{"compound": "gas-phase ligand exchange Cu(acac)2 + AlH(CH3)2 → CuH(acac) + Al(acac)(CH3)2", "system": "acac: acetylacetonate", "method": "ωB97X-D3(BJ)", "Cu-O distance (reacting bond in the first reactant) [Å]": 1.92, "Cu-O Mayer bond order (reacting bond in the first reactant)": 1.16, "Hirshfeld charge on the Cu in the first reactant [e]": 0.65, "Al-H distance (reacting bond in the second reactant) [Å]": 1.59, "Al-H Mayer bond order (reacting bond in the second reactant)": 0.94, "Hirshfeld charge on the Al in the second reactant [e]": 0.55}